Computed values

Calculations on Ni7AlSb2P2 (I4/mmm) with DFT (r2SCAN) yield an absorption cross section per unit volume of a small sphere in water from 400 to 700 nm of 16 μm²/μm³ and an absorption cross section per unit volume of a small sphere in water from 700 to 1350 nm of 3.2 μm²/μm³.

With DFT (r2SCAN), we obtain for orthorhombic zirconium titanium gold nitride (ZrTiAuN) (Cmcm) an absorption cross section per unit volume of a small sphere in water from 400 to 700 nm of 16 μm²/μm³ and an absorption cross section per unit volume of a small sphere in water from 700 to 1350 nm of 4.8 μm²/μm³.

With DFT (r2SCAN), we obtain for cubic intermetallic LaPdAg4 (F-43m) an absorption cross section per unit volume of a small sphere in water from 400 to 700 nm of 26 μm²/μm³ and an absorption cross section per unit volume of a small sphere in water from 700 to 1350 nm of 6.1 μm²/μm³.

Calculations on NbV2Sn (P4/mmm) with DFT (r2SCAN) yield an absorption cross section per unit volume of a small sphere in water from 400 to 700 nm of 10 μm²/μm³ and an absorption cross section per unit volume of a small sphere in water from 700 to 1350 nm of 3.0 μm²/μm³.

With DFT (r2SCAN), we obtain for tetragonal intermetallic LaMgIn2Al (I-4m2) an absorption cross section per unit volume of a small sphere in water from 400 to 700 nm of 13 μm²/μm³ and an absorption cross section per unit volume of a small sphere in water from 700 to 1350 nm of 5.1 μm²/μm³.

With DFT (r2SCAN), we obtain for CaIrGa4 (Pmma) an absorption cross section per unit volume of a small sphere in water from 400 to 700 nm of 9.7 μm²/μm³ and an absorption cross section per unit volume of a small sphere in water from 700 to 1350 nm of 4.3 μm²/μm³.

With DFT (r2SCAN), we obtain for tetragonal ordered In0.8Ga0.2 (P4/nbm) an absorption cross section per unit volume of a small sphere in water from 400 to 700 nm of 5.8 μm²/μm³ and an absorption cross section per unit volume of a small sphere in water from 700 to 1350 nm of 1.3 μm²/μm³.

With DFT (r2SCAN), we obtain for tetragonal strontium platinum nitride (SrPtN) (P4/mmm) an absorption cross section per unit volume of a small sphere in water from 400 to 700 nm of 16 μm²/μm³ and an absorption cross section per unit volume of a small sphere in water from 700 to 1350 nm of 2.2 μm²/μm³.

With DFT (r2SCAN), we obtain for Y6Si2AsSe3 (C2/m) an absorption cross section per unit volume of a small sphere in water from 400 to 700 nm of 15 μm²/μm³ and an absorption cross section per unit volume of a small sphere in water from 700 to 1350 nm of 5.7 μm²/μm³.

Calculations on tetragonal intermetallic Rh4CuGa5 (P4/mmm) with DFT (r2SCAN) yield an absorption cross section per unit volume of a small sphere in water from 400 to 700 nm of 18 μm²/μm³ and an absorption cross section per unit volume of a small sphere in water from 700 to 1350 nm of 4.9 μm²/μm³.

With r²SCAN+rVV10, we obtain for ZrSbS4 (C2/m) an absorption cross section per unit volume of a small sphere in water from 400 to 700 nm of 10 μm²/μm³ and an absorption cross section per unit volume of a small sphere in water from 700 to 1350 nm of 5.1 μm²/μm³.

Calculations on monoclinic intermetallic Ca2Au3Ga2 (C2/m) with DFT (r2SCAN) yield an absorption cross section per unit volume of a small sphere in water from 400 to 700 nm of 21 μm²/μm³ and an absorption cross section per unit volume of a small sphere in water from 700 to 1350 nm of 5.3 μm²/μm³.

With DFT (r2SCAN), we obtain for Rh5ZnIn4 (P4/mmm) an absorption cross section per unit volume of a small sphere in water from 400 to 700 nm of 18 μm²/μm³ and an absorption cross section per unit volume of a small sphere in water from 700 to 1350 nm of 6.3 μm²/μm³.

Calculations on tetragonal intermetallic Au2MnSn (P4/mmm) with DFT (r2SCAN) yield an absorption cross section per unit volume of a small sphere in water from 400 to 700 nm of 13 μm²/μm³ and an absorption cross section per unit volume of a small sphere in water from 700 to 1350 nm of 3.3 μm²/μm³.

With DFT (r2SCAN), we obtain for orthorhombic intermetallic HfTa5Mo6 (Immm) an absorption cross section per unit volume of a small sphere in water from 400 to 700 nm of 14 μm²/μm³ and an absorption cross section per unit volume of a small sphere in water from 700 to 1350 nm of 4.0 μm²/μm³.

With DFT (r2SCAN), we obtain for YBi2SbO8 (Cmmm) an absorption cross section per unit volume of a small sphere in water from 400 to 700 nm of 5.9 μm²/μm³ and an absorption cross section per unit volume of a small sphere in water from 700 to 1350 nm of 12 μm²/μm³.

Calculations on cubic intermetallic LaYCuAg (F-43m) with DFT (r2SCAN) yield an absorption cross section per unit volume of a small sphere in water from 400 to 700 nm of 25 μm²/μm³ and an absorption cross section per unit volume of a small sphere in water from 700 to 1350 nm of 7.5 μm²/μm³.

With DFT (r2SCAN), we obtain for cubic ordered V3Sn0.5Si0.5 (Pm-3) an absorption cross section per unit volume of a small sphere in water from 400 to 700 nm of 11 μm²/μm³ and an absorption cross section per unit volume of a small sphere in water from 700 to 1350 nm of 4.0 μm²/μm³.

With DFT (r2SCAN), we obtain for orthorhombic intermetallic SrIn6Sn (Cmmm) an absorption cross section per unit volume of a small sphere in water from 400 to 700 nm of 7.8 μm²/μm³ and an absorption cross section per unit volume of a small sphere in water from 700 to 1350 nm of 1.6 μm²/μm³.

With r²SCAN+rVV10, we obtain for Ta2NiSe4S2 (C2/m) an absorption cross section per unit volume of a small sphere in water from 400 to 700 nm of 10 μm²/μm³ and an absorption cross section per unit volume of a small sphere in water from 700 to 1350 nm of 5.3 μm²/μm³.

With DFT (r2SCAN), we obtain for In6SnBi (P4/mmm) an absorption cross section per unit volume of a small sphere in water from 400 to 700 nm of 5.9 μm²/μm³ and an absorption cross section per unit volume of a small sphere in water from 700 to 1350 nm of 1.3 μm²/μm³.

Calculations on monoclinic intermetallic Mg2CuGa (P21/m) with DFT (r2SCAN) yield an absorption cross section per unit volume of a small sphere in water from 400 to 700 nm of 10 μm²/μm³ and an absorption cross section per unit volume of a small sphere in water from 700 to 1350 nm of 3.8 μm²/μm³.

With DFT (r2SCAN), we obtain for rhombohedral intermetallic Sc4AgAu2Zn (R-3m) an absorption cross section per unit volume of a small sphere in water from 400 to 700 nm of 23 μm²/μm³ and an absorption cross section per unit volume of a small sphere in water from 700 to 1350 nm of 11 μm²/μm³.

With DFT (r2SCAN), we obtain for PtCu2Au (Cmmm) an absorption cross section per unit volume of a small sphere in water from 400 to 700 nm of 19 μm²/μm³ and an absorption cross section per unit volume of a small sphere in water from 700 to 1350 nm of 4.6 μm²/μm³.